Simulation summary

With DFT-LDA, we obtain for Cd1 Se2 Te2 Zn3 (Cmm2) (remark: doubtful: it includes the strain energy of another functional's geometry) an enthalpy of mixing ΔH_mix from the P-43m end members Zn3CdTe4 and Zn3CdSe4 of 21.51 meV atom⁻¹.